r²SCAN+rVV10 run on Si(111), with one H on each top Si atom, etch step (*Si)2Si(OH)2 + H2O(g) + H2O(g) → (*Si)Si(OH)3 + *SiH + H2O(g) (H2O breaking the Si-Si back bond, with a second H2O as the proton's relay; once the site has reacted with 1 H2O), 1.15 nm² cell (remark: not checked against measurements) finished: combined adsorption energy of the two reactant molecules before reaction (negative = exothermic) = -0.98 eV
ωB97M-V//r²SCAN+rVV10 run on α-cristobalite SiO2(101) with 4.9 single Si-OH groups per nm², etch step (*O)3Si(OH) + HF(g) + H2O(g) → (*O)2SiF(OH) + *OH + H2O(g) (HF breaking the Si-O back bond, with H2O as the proton's relay), 1.63 nm² cell (remark: not checked against measurements) finished: combined adsorption energy of the two reactant molecules before reaction (negative = exothermic) = -1.19 eV, ΔE (separated reactants → separated products) = 0.02 eV, energy of the separated products relative to the separated reactants, at the most favourable site found = -0.46 eV, reaction energy before product desorption, relative to the separated reactants = -0.46 eV